Simulation summary

Ca$_{3}$AsCl$_{3}$ (space group Pm$\bar{3}$m), neutral chlorine-on-arsenic antisite defect, 28-atom cell; r2SCAN+D3(BJ); calculated max. energy gap near E$_{F}$: 2.473 eV; calculated HOMO-LUMO gap: 0.000 eV
ScInO$_{3}$ (space group R$\bar{3}$), neutral missing indium atom, 40-atom cell; DFT (r2SCAN); average outward breathing displacement of the defect's nearest neighbours: 0.187 Å; maximum host-atom displacement: 0.247 Å